ZnCdAt₄ (No. 17), shear strain of +1.8% between the [010] and [001] directions / HSEsol / calculated bandgap energy: 2.59 eV
CuAlCOCl₄ (No. 2) / optB88-vdW / calculated bandgap energy: 3.73 eV
AlAgCu₄ (No. 216) / HSE / calculated bandgap energy: 0.00 eV
SnGeO₄ (No. 47), [100] axis strained uniaxially by +3% / HSE / calculated bandgap energy: 2.56 eV
ZnCd3As4P4 (P1) / GGA-PBEsol / calculated bandgap energy: 0.49 eV
anatase-type SnO₂ / r²SCAN / calculated bandgap energy: 2.33 eV; vs observed: SnO2 (tetragonal): band gap = 3.6 eV (bulk value)
GaPSSe₃ (No. 1), biaxially strained by +1.5% in the (001) plane / vdW-DF3-opt1 / calculated bandgap energy: 1.27 eV
PtS₂ (No. 186) / r2SCAN+D3(BJ) / calculated bandgap energy: 1.06 eV; vs observed: PtS2 (P-3m1): band gap = 0.95 eV
V₃PtN (No. 221) / HSE / calculated bandgap energy: 0.00 eV
Zr₂BC (No. 38) / HSE / calculated bandgap energy: 0.00 eV
GaBiO4 (Cmmm), +2.25% shear strain between [100] and [001] / HSE / calculated bandgap energy: 1.10 eV
TiAgCu₄ (No. 216), shear strain of +1.5% between the [001] and [110] directions / HSE / calculated bandgap energy: 0.00 eV
ZnCd₃In₂P₂N₈ (No. 1) / WC / calculated bandgap energy: 0.53 eV
SrPb₅S₆ (No. 12), under 1.5 GPa pressure / M08-SO / calculated bandgap energy: 3.27 eV
MgCd₃Se₂Te₂ (No. 35) / HSE / calculated bandgap energy: 1.73 eV
HgAl₂SnBr₄ (No. 12) / r²SCAN / calculated bandgap energy: 0.00 eV